Calculated properties

formula  symmetry  theory  result
Na$_2$SiSe$_4$  C2/m, No. 12  r²SCAN with spin–orbit coupling  energy separation of the spin-split valence bands 0.00 meV; α (VB spin splitting) 0.00 eV Å; CB spin splitting 0.00 meV; conduction-band spin-splitting coefficient α 0.00 eV Å
RbKMg2Bi2  P4mm  r²SCAN with spin–orbit coupling  energy separation of the spin-split valence bands 0.00 meV; CB spin splitting 0.00 meV
AgAuAl2O4  P-6m2  r²SCAN with spin–orbit coupling  energy separation of the spin-split valence bands 0.00 meV; CB spin splitting 0.00 meV
C$_4$H$_{17}$B$_{11}$  P2$_1$/m, No. 11  r²SCAN with spin–orbit coupling  energy separation of the spin-split valence bands 0.00 meV; α (VB spin splitting) 0.00 eV Å; CB spin splitting 0.00 meV; conduction-band spin-splitting coefficient α 0.00 eV Å
K$_2$HfBr$_2$Cl$_4$  C2/m, No. 12  r²SCAN with spin–orbit coupling  energy separation of the spin-split valence bands 0.00 meV; α (VB spin splitting) 0.00 eV Å; split-off gap in the conduction band 0.30 eV; CB spin splitting 0.00 meV; conduction-band spin-splitting coefficient α 0.00 eV Å
VO(PO4)  C2/m  r²SCAN with spin–orbit coupling  energy separation of the spin-split valence bands 0.00 meV; α (VB spin splitting) 0.00 eV Å; CB spin splitting 0.00 meV; conduction-band spin-splitting coefficient α 0.00 eV Å
C$_6$H$_5$FN$_2$O  P2$_1$/c, No. 14  r²SCAN with spin–orbit coupling  energy separation of the spin-split valence bands 0.00 meV; α (VB spin splitting) 0.00 eV Å; CB spin splitting 0.00 meV; conduction-band spin-splitting coefficient α 0.00 eV Å
RbK2GeSe3  C2/m  r²SCAN with spin–orbit coupling  energy separation of the spin-split valence bands 0.00 meV; α (VB spin splitting) 0.00 eV Å; CB spin splitting 0.00 meV; conduction-band spin-splitting coefficient α 0.00 eV Å
SnGe$_2$F$_8$  C2/m, No. 12  r²SCAN with spin–orbit coupling  energy separation of the spin-split valence bands 0.00 meV; α (VB spin splitting) 0.00 eV Å; CB spin splitting 0.00 meV; conduction-band spin-splitting coefficient α 0.00 eV Å
beryllium sulfide  P4$_2$/mnm, No. 136  r²SCAN with spin–orbit coupling  energy separation of the spin-split valence bands 0.00 meV; α (VB spin splitting) 0.00 eV Å; CB spin splitting 0.00 meV; conduction-band spin-splitting coefficient α 0.00 eV Å
K$_2$IF  P4/nmm, No. 129  r²SCAN with spin–orbit coupling  energy separation of the spin-split valence bands 0.00 meV; α (VB spin splitting) 0.00 eV Å; CB spin splitting 0.00 meV; conduction-band spin-splitting coefficient α 0.00 eV Å
AcOAt  P4/nmm, No. 129  r²SCAN with spin–orbit coupling  energy separation of the spin-split valence bands 0.00 meV; α (VB spin splitting) 0.00 eV Å; CB spin splitting 0.00 meV; conduction-band spin-splitting coefficient α 0.00 eV Å
Os3Al2Si3  P-1  r²SCAN with spin–orbit coupling  energy separation of the spin-split valence bands 0.00 meV; α (VB spin splitting) 0.00 eV Å; CB spin splitting 0.00 meV; conduction-band spin-splitting coefficient α 0.00 eV Å
LaAuO2  Immm  r²SCAN with spin–orbit coupling  energy separation of the spin-split valence bands 0.00 meV; α (VB spin splitting) 0.00 eV Å; CB spin splitting 0.00 meV; conduction-band spin-splitting coefficient α 0.00 eV Å
Zn$_2$Sn$_3$O$_8$  C2/m, No. 12  r²SCAN with spin–orbit coupling  energy separation of the spin-split valence bands 0.00 meV; α (VB spin splitting) 0.00 eV Å; CB spin splitting 0.00 meV; conduction-band spin-splitting coefficient α 0.00 eV Å
LaSbS3  Pnma  r²SCAN with spin–orbit coupling  energy separation of the spin-split valence bands 0.00 meV; α (VB spin splitting) 0.00 eV Å; CB spin splitting 0.00 meV; conduction-band spin-splitting coefficient α 0.00 eV Å